Simulation summary

cubic Nb6Ni16Ge7 (Fm-3m, #225) was studied in r²SCAN, where its RMS Fermi velocity v_F,rms equals 1.58 10⁵ m/s, its ω_p,a equals 1.80 eV, its Drude plasma frequency for E ∥ b equals 1.80 eV and its intraband plasma frequency for c-axis polarisation equals 1.80 eV.